Simulation summary

HISS predicts that a P-for-O substitution in bixbyite In<sub>2</sub>O<sub>3</sub> (Ia-3) (total magnetic moment 1 μB for q = +2 and 0 μB for q = +1) (remark: it has rearranged away from the named sites; one charge is never the lowest (negative U); the host also self-traps holes; such barriers missed their lab check, and real ones can be far lower) has an E<sub>b</sub> (Marcus), hole capture, q = +1 of 0.31 eV. transition-state theory on rev-vdW-DF2//r2SCAN+rVV10 predicts that FC6H4NH2 adsorbed on pristine W(110) (1.13 nm² supercell) (remark: this method missed its lab check on desorption) has an Arrhenius activation energy E<sub>a</sub>,des for desorption of the intact molecule, T = 250 °C of 3.08 eV, a common logarithm of k<sub>des</sub> in s⁻¹ for the molecularly adsorbed species leaving intact at 150 °C of -17.0, a common logarithm of k<sub>des</sub> in s⁻¹ for the molecularly adsorbed species leaving intact at 250 °C of -10.0, a common logarithm of k<sub>des</sub> in s⁻¹ for the molecularly adsorbed species leaving intact at 350 °C of -5.3 and a common logarithm of k<sub>des</sub> in s⁻¹ for the molecularly adsorbed species leaving intact at 450 °C of -1.9. transition-state theory on r2SCAN+rVV10 gives the reaction O-H* + CoCp2 → O-Co(C5H5)* + CpH (CoCp2 = bis(cyclopentadienyl)cobalt) on methylated a-SiO<sub>2</sub> representing SiOCH, with surface densities of 2.8 nm⁻² for Si-CH<sub>3</sub> and 1.4 nm⁻² for OH (1.45 nm² supercell, gas pressure 10 Pa) (remark: this method missed its lab check on sticking probabilities; a spin crossing wasn't calculated; its electronic state is in doubt; one patch of a glass that a learned potential made; the slab may have a lower form) a base-10 logarithm of the per-site net rate in s⁻¹ at 150 °C, assuming no competing reactions of -6.7, a base-10 logarithm of the per-site net rate in s⁻¹ at 250 °C, assuming no competing reactions of -5.5, a base-10 logarithm of the per-site net rate in s⁻¹ at 350 °C, assuming no competing reactions of -4.6 and a base-10 logarithm of the per-site net rate in s⁻¹ at 450 °C, assuming no competing reactions of -4.0. PBE0-D3(BJ)//ωB97X-D3(BJ) gives the gas-phase dissociation AlCl(NiPr2) → Al(NiPr2) + Cl (remark: not checked against measurements) a bond dissociation energy D_0 of 3.40 eV. RPBE predicts that O at the Σ7 (321) symmetric tilt boundary with a [-111] tilt axis in bcc molybdenum (solute coverage 1.08 atoms/nm²) (remark: the same calculation in r2SCAN missed its lab check) has a segregation energy at the most favorable segregation site, referenced to the lowest-energy bulk Mo site (negative means segregation is favorable) of -2.23 eV. RPBE gives cubic CdTe (F-43m) (sheared along [1-10] on (111), cell otherwise free to relax) (remark: the same calculation in r2SCAN missed its lab check) an ideal shear strength (ISS) taken as the first peak in true stress of 2.29 GPa. BEEF-vdW on rev-vdW-DF2 geometries gives an ordered monolayer of the alkyne C10H18 (R-C≡CH → RCC* + ½ H2, R = octyl) on clean gold (111) surface (5.49 molecules per square nanometre, with 2 in the computational cell) (remark: not checked against measurements; without the herringbone reconstruction) an energy of reaction per attached molecule starting from the unfunctionalised substrate and the gas (negative if downhill) of 0.20 eV and a substrate work function before coating of 5.37 eV. r2SCAN+rVV10 + transition-state theory with a kT/h prefactor gives an O dangling bond (backed by one Si) near the interface of SiO2 on the polar faces of 4H-SiC (3.3 Å into the amorphous SiO2 from interface 1, the Si face, (0001), of 4H-SiC against SiO2, total charge 0, reaction: O-H + H′2 → O-H′ + HH′) (remark: one path at one site in one model; the same calculation in HSE06 missed its lab check) a log10(k<sub>f</sub>/s⁻¹) with zero-point energy correction at 125 °C of -27.0, a log10(k<sub>f</sub>/s⁻¹) with zero-point energy correction at 400 °C of -10.5, a log10 of the reverse-reaction rate per second with zero-point vibrational energy correction, 125 °C of -27.5 and a log10 of the reverse-reaction rate per second with zero-point vibrational energy correction, 400 °C of -10.8. r2SCAN meta-GGA predicts that Ge (Fd-3m) with P on 0.781% of the Ge sites (3.4×10²⁰ cm⁻³) (periodic array of neutral dopants, at the undoped r2SCAN lattice, conduction band edge taken at L) (remark: not checked against measurements) has a SOC correction to E<sub>F</sub> − E<sub>C</sub> in a rigid-band model of the pristine host at equal electron density of 0.000 eV. ωB97M-V//r2SCAN+rVV10 predicts that the etch step *OH + *OH → *O + H2O(g) (H2O forming from OH and a neighbouring OH; once the site has reacted with 2 HBr) on bare tetragonal SrTiO3(001), TiO2-ended (1.21 nm² cell) (remark: not checked against measurements; a better way to the gas may need less) has an E<sub>des</sub> of the gaseous product of 1.36 eV. HSE06 hybrid DFT predicts that C on Si's site next to interstitial H in β-Si3N4 (P63/m) (charge 0, spin 1/2, about Cs symmetry, nucleus: Si with 4 N at 1.72 to 1.77 Å, 2.72 Å from the atom with the most spin, mean of 2 alike) (remark: this charge is never the stable one) has a Voronoi atomic spin population ρ of 0.009 electrons, a PAW-sphere s spin population of the atom of 0.003 electrons, a PAW-sphere p spin population of the atom of 0.003 electrons and an integrated d spin density inside the atomic PAW sphere of 0.002 electrons. ωB97M-V/SMD//B3LYP-D4 with 12 explicit outer waters gives aqueous-phase [Hg(OH)<sub>3</sub>]− (T-shaped, singlet) an average total charge on the outer waters (IAO analysis) of -0.54 e. PBE0-D3(BJ) gives gaseous MgCp2(AsH3) a d(Mg-C), centre to ligand of 2.320 angstrom, a d(Mg-As), centre to ligand of 5.605 angstrom, an intrinsic atomic orbital charge on the central Mg of 1.79 e and a net Bader charge on the Mg center of 1.71 e. HSE06 hybrid DFT predicts that C on O's site next to Si on Hf's site in HfO2 (Pca21) (in its lowest form at each charge) (remark: not checked against measurements) has a charge-state +1 relaxation volume, Fermi level pinned to the valence band edge of -0.9 Å3 and a V<sub>rel</sub> (q = +1, E<sub>F</sub> = CBM) of 0.5 Å3. PBEsol (partly with r2SCAN force constants) + T-matrix and Boltzmann transport gives a Sb-for-Al substitution in AlN (net charge -2 per defect, number density 1 x 10^20/cm^3, scattering by free charge carriers excluded) (remark: the same calculation in r2SCAN missed its lab check on dopants that give free carriers; the defect's scattering is probably a little low; from a small supercell, whose images affect the defect strongly) an average phonon-defect scattering rate at 2 THz of 150 ns⁻¹, an average phonon-defect scattering rate at 3 THz of 93 ns⁻¹, an average phonon-defect scattering rate at 4 THz of 300 ns⁻¹, an average phonon-defect scattering rate at 6 THz of 200 ns⁻¹, an average phonon-defect scattering rate at 8 THz of 210 ns⁻¹ and an average phonon-defect scattering rate at 12 THz of 170 ns⁻¹. CCSD(T)//ωB97X-D3(BJ) predicts that the gas-phase dissociative electron attachment e⁻ + InMe3(NH3) → InMe2(NH3) + CH3⁻ (remark: not checked against measurements) has a 0 K thermochemical threshold energy of 2.79 eV. B2GP-PLYP-D3(BJ)//ωB97X-D3(BJ) gives gaseous TiCl(NH2)2 (name: diamidochlorotitanium) (remark: not checked against measurements) an ionization energy without geometry relaxation of 7.19 eV and an AIE of 7.08 eV. r2SCAN+SOC + Boltzmann transport with a constant mean free path predicts that hexagonal MoNiP (P-62m) (DFT-r2SCAN optimised crystal structure) (remark: the same calculation in r2SCAN missed its lab check) has an initial slope dρ_H/dB of the ordinary Hall resistivity for B ∥ a at 295 K (negative if electron-like) of -5.91 ×10⁻¹⁰ m³/C, an initial slope dρ_H/dB of the ordinary Hall resistivity at 295 K for B ∥ c (negative if electron-like) of -6.08 ×10⁻¹⁰ m³/C and an orientationally averaged weak-field ordinary Hall coefficient at 295 K of -5.96 ×10⁻¹⁰ m³/C. r2SCAN meta-GGA gives interstitially dissolved O at the 53° asymmetric (12 -10 -2 3)/(-4 -6 10 13) grain boundary of hcp Ru (161 sites prescreened with a machine-learned potential, this one at rank 3 from the most stable, 0.77 solute atoms per square nanometre) (remark: not checked against measurements) an energy of segregation from the most favorable bulk Ru site (negative for exothermic segregation) of -2.41 eV. r2SCAN-D4/SMD//B3LYP-D4 predicts that the aqueous cleavage of the Zn-O bond of Zn(OH)(H2O)2-OZn(OH)(H2O)2 (a cluster model of an oxide of In, Ga, Zn or Sn, such as IGZO or ITO) by HF with H3O⁺ (3 additional explicit water molecules, 1 M preassociated etchant, incoming ligand binds to the metal first) (remark: this method missed its lab check; the metal has fewer neighbors than in many solids, so may react far more easily than its film; the metal may hold too few waters; ωB97M-V's barriers on metals are below measured ones; forms with a further bridge, which can be much lower, were left out) has an overall free-energy barrier ΔG‡ (25 °C, largest climb from the reactants or any earlier minimum) of 25.6 kJ/mol and a log10 of the per-bond transition state theory rate in s⁻¹ at 25 °C with 1 M preformed etchant complex of 8.3. r2SCAN+rVV10 gives the reaction O-H* + Hf(NMe2)4 → O-Hf(NMe2)3* + HNMe2 (first ligand exchange) on GaN(0001), with OH on three in four of the top Ga atoms and H2O on the rest (1.05 nm² surface cell) (remark: the polar slab has an unscreened field) a Bader charge of reacting O (TS) of -1.33 e, a Bader charge of reacting H (TS) of 0.57 e, a Bader charge of reacting Hf (TS) of 2.48 e and a Bader charge of reacting N (TS) of -1.22 e. CCSD(T)//ωB97X-D3(BJ) predicts that gaseous Ag(allyl) (name: (allyl)silver) (remark: not checked against measurements) has an ionization energy without geometry relaxation of 7.71 eV, an AIE of 7.23 eV, a vertical electron affinity (VEA) of 0.66 eV, an adiabatic electron affinity (AEA) of 0.77 eV and a vertical detachment energy of the anion of 0.79 eV. r2SCAN+rVV10//rev-vdW-DF2 predicts that dissociation of adsorbed CH<sub>3</sub>CH(CH<sub>2</sub>)NC(CH<sub>3</sub>)NCH(CH<sub>3</sub>)CH<sub>3</sub> into CH<sub>3</sub>CH(CH<sub>3</sub>)NC(CH<sub>3</sub>)NC(CH<sub>2</sub>)CH<sub>3</sub>* and H* on Al-terminated θ-CuAl<sub>2</sub>(001) (remark: not checked against measurements) has a reaction energy E<sub>rxn</sub>, non-interacting separate adsorbates of 0.32 eV. PBE0-D3(BJ)//ωB97X-D3(BJ) gives the product complex of the gas-phase silylation Al(CH3)2Cl + SiHCl3 → Al(SiCl3)(CH3)2 + HCl (singlet) (remark: not checked against measurements) an enthalpy minus the summed enthalpies of the isolated reactants, all at 298 K of 96.7 kJ/mol. HSE06 on r2SCAN+rVV10 geometries gives polar orthorhombic (Pca21) HfO2 with Y on 6.25% of the cation sites, Sc on 6.25% of the cation sites and compensating vacancies on 3.12% of the O sites (stress-free, one quasi-random Hf28Y2Sc2O62 cell, uniform polarization reversal with the polar and spacer layers swapping roles) (remark: not checked against measurements) a polarization reversal barrier of 41.9 meV per formula unit. LAK on r2SCAN geometries predicts that an O atom (bonded to 2 In and 1 Ga at 1.83 to 2.06 Å) in glassy InGaZnO<sub>4</sub> (melt-quench model no. 5, without defects) (remark: such values missed their lab check; a learned potential made the glass) has an oxygen-17 quadrupolar coupling C_Q of 4.90 MHz. r2SCAN+rVV10 predicts that a surface Ti atom (bonded to 7 Si, and to N of the adsorbate; 0.2 Å above the adsorbate-free surface's top heavy atom) beside intact adsorbed SiMe3(NMe2) on bare C54-TiSi2(001) (coverage 0.64 per nm²) (remark: the thin slab distorts; the surface is metastable, as it has a lower form; a bond of the surface opens) has a smallest bonded Ti–Si distance of 2.60 angstrom, a maximum Ti–Si bond length of 2.96 angstrom and a Ti–N bond length to the adsorbate of 2.40 angstrom. ωB97M-V/SMD//B3LYP-D4 predicts that Si–O bond cleavage in Si(OH)<sub>2</sub>F-OSiH<sub>3</sub> (a cluster model of SiO<sub>2</sub>) by OH⁻ in aqueous solution (no further explicit waters, etchant at 1 mol/L, associative path) (remark: this method missed its lab check; the change with temperature is unreliable; with so few waters the separated reactants lie too high, so the etchant seems too reactive) has an overall free-energy barrier ΔG‡ (80 °C, largest climb from the reactants or any earlier minimum) of 54.3 kJ/mol and a base-10 logarithm of the per-bond Eyring rate in s⁻¹ at 80 °C and an etchant concentration of 1 mol L⁻¹ of 4.8. HSE06 hybrid DFT gives oxygen vacancy near the Si<sub>4</sub>O<sub>5</sub>N<sub>2</sub>/Si(001) interface (4.7 Å into the amorphous Si4O5N2 from interface 1, total charge 0, reaction: among the atoms of Si-Si + a free H atom, a step that forms Si-H) (remark: one path at one site in one model; a more direct path may be much lower; a doubtful saddle; no saddle lies above both ends; not checked against measurements) a reverse energy barrier of 3.13 eV. r2SCAN on r2SCAN+rVV10 geometries predicts that one NO molecule in amorphous SiN:H network in which H makes up 20% of the atoms (Si<sub>44</sub>N<sub>62</sub>H<sub>26</sub> cell) (at the bottleneck found in one amorphous cell, encircled by 9 Si and 9 N atoms, centered 1.69 Å from the closest unperturbed network atom, O and H making the closest contact at 1.93 Å) (remark: not checked against measurements; the glass is a bond-switching model; the search can miss sites where the gas takes an electron or reacts; for the intact gas, which may also react with the glass) has an E<sub>a</sub> for permeation (highest transition state on the easiest route through the glass vs. the free gas) of 0.79 eV. transition-state theory on optB88-vdW//r2SCAN+rVV10 gives the reaction [C4H9S]* + Hf(NMe2)4 → NMe2* + [C4H9S]Hf(NMe2)3 (Hf(NMe2)4 = tetrakis(dimethylamido)hafnium) at a full inhibitor layer of butanethiol (bound by BuSH → C4H9S* + ½ H2; 5.6 per nm²), less one molecule per cell, on pristine Cu(110) (1.08 nm² supercell, gas pressure 10 Pa) (remark: not checked against measurements; a higher saddle may lie on the way; a surface atom is drawn up, over an unknown barrier; an inhibitor lifts off the surface, over an unknown barrier; from a constrained structure, not a true saddle; the true top may be higher; with estimated vibrations) a log10 of the first-order rate constant for reaction of the adsorbed species, in s⁻¹, at 250 °C of -11.3. HSE06 hybrid DFT gives a Bi-for-Al substitution in sapphire (Al<sub>2</sub>O<sub>3</sub>) (lowest-energy configuration for each charge state) (remark: not checked against measurements) a formation energy change ΔE<sub>form</sub> of the defect in charge state 0 for a -1.5% hydrostatic change in cell volume of 409 meV, a formation energy change ΔE<sub>form</sub> of the defect in charge state 0 for a +1.5% hydrostatic change in cell volume of -400 meV, a change in defect formation energy at -2% biaxial strain in the (001) plane for charge state 0 of 1132 meV, a change in defect formation energy at +2% biaxial strain in the (001) plane for charge state 0 of -1059 meV, a formation energy relative to the unstrained crystal at -1% strain under [100] uniaxial stress, defect charge 0 of 192 meV and a formation energy relative to the unstrained crystal at +1% strain under [100] uniaxial stress, defect charge 0 of -192 meV.